DFT results

LiNa<sub>3</sub>O<sub>4</sub> (Amm2, no. 38) was studied in HSE06, where its ΔH<sub>mix</sub> relative to LiO (P42/mnm) and NaO (P42/mnm) equals 24.56 meV/atom.